Computed values

LDA predicts that BiSb₃Te₆ in Pm, No. 6 has a mixing enthalpy with respect to R3̄m Sb₂Te₃ and R3̄m Bi₂Te₃ of 1.665 meV/atom.